DFT results

1. MoCuCo (space group P2₁/m), constrained to the MoIrCo lattice: GGA-PBEsol DOS within ~0.2 eV of EF 0.675 states/eV per atom
2. Ge₅SiC₄ (space group Imm2): r2SCAN+rVV10 DOS within ~0.2 eV of EF 0.222 states/eV per atom
3. Ag₂Zn₃In₃ (space group R32): LDA (remark: doubtful) DOS within ~0.2 eV of EF 0.184 states/eV per atom
4. Ni8N (space group Fm-3m), spins alternating (111) planes: TASK DOS within ~0.2 eV of EF 1.198 states/eV per atom, highest spin moment of any atom 0.842 Bohr magnetons
5. Fe₅Co₂Ni (space group R3m), +3.6% (0001) biaxial strain: r²SCAN DOS within ~0.2 eV of EF 0.678 states/eV per atom, spin polarization near the Fermi level -58.35 %, highest spin moment of any atom 3.066 Bohr magnetons, strain energy per atom 34.91 meV/atom, ⟨σ∥⟩ (tension positive) 12.95 GPa
6. Fe₃Al₂ (space group Fdd2): GGA-PBEsol DOS within ~0.2 eV of EF 0.785 states/eV per atom, spin polarization near the Fermi level -37.18 %, highest spin moment of any atom 2.049 Bohr magnetons
7. Ir₇Al₃ (space group C2/m), constrained to the Pt₇Al₃ lattice: r²SCAN DOS within ~0.2 eV of EF 0.623 states/eV per atom
8. Ge2Sn3C3 (space group Pm), +0.75% uniaxial strain along [100]: rVV10 DOS within ~0.2 eV of EF 0.065 states/eV per atom
9. TiMoInC (space group P6₃mc): r2SCAN+SOC DOS within ~0.2 eV of EF 0.396 states/eV per atom
10. YPt₂Sb (space group P6₃/mmc): GGA-PBEsol DOS within ~0.2 eV of EF 0.643 states/eV per atom
11. LaNb₂Si₂C (space group P4/mmm): GGA-PBEsol DOS within ~0.2 eV of EF 0.523 states/eV per atom
12. Pd₃Cu₂In₂ (space group R3̄m), (0001) plane strained biaxially by +1%, remaining dimensions unchanged: GGA-PBEsol DOS within ~0.2 eV of EF 0.365 states/eV per atom, strain energy per atom 3.105 meV/atom, ⟨σ∥⟩ (tension positive) 3.120 GPa